Computed values

compound, case, theory, remark, result
"thermal AB-cycle ALD of NiSi (A = Ni(CH₂CHCH₂)₂, B = SiH₃CH₃) on Ni/Si-terminated NiSi(111)", "doses: 10 Pa for 2 s then 100 Pa for 10 s, with 5 s purges", a mean-field microkinetic model on r2SCAN+rVV10//rev-vdW-DF2 (worse than guessing on published processes), "this model missed its lab check; growth from the precursor alone may be false; the model has no sink for the precursor's carbon, so any that stays limits growth; self-limited growth, off the film's composition, with solid C favoured", net Ni atom uptake per ALD cycle at 300 °C 0.36 atoms/nm²; net Si atom uptake per ALD cycle at 300 °C 0.12 atoms/nm²
thermal atomic layer deposition of NiSi₂ from Ni(CH₂CHCH₂)₂ followed by SiH₂Cl₂ on the Si-terminated NiSi₂(111) surface, "doses: 10 Pa for 2 s then 100 Pa for 10 s, with 5 s purges", a mean-field microkinetic model on rev-vdW-DF2 (worse than guessing on published processes), "this model missed its lab check; growth from the precursor alone may be false; the model has no sink for the precursor's carbon, so any that stays limits growth; saturation is unsure, as dense layers rebuild the surface; no growth of NiSi2, with solid C favoured; that may be false, as this functional puts deposition too far uphill; not yet steady", net Ni atom uptake per ALD cycle at 100 °C 0.077 atoms/nm²; net Si atom uptake per ALD cycle at 100 °C 0.037 atoms/nm²; net Ni atom uptake per ALD cycle at 200 °C 0.018 atoms/nm²; net Si atom uptake per ALD cycle at 200 °C 0.00 atoms/nm²
"thermal ALD of Ni2Si on Ni-terminated δ-Ni2Si(100) (axes b < a < c) from Ni(EtCp)2, then SiCl4, then H2", "doses: 10 Pa for 2 s then 100 Pa for 10 s then 100 Pa for 10 s, with 5 s purges", a mean-field microkinetic model on r2SCAN+rVV10//rev-vdW-DF2 (worse than guessing on published processes), "this model missed its lab check; growth from the precursor alone may be false; the model has no sink for the precursor's carbon, so any that stays limits growth; no growth of Ni2Si; that may be false, as this functional puts deposition too far uphill; the amount may depend on the film's assumed reach; not yet steady", net Ni atom uptake per ALD cycle at 200 °C 0.035 atoms/nm²; net Si atom uptake per ALD cycle at 200 °C 0.024 atoms/nm²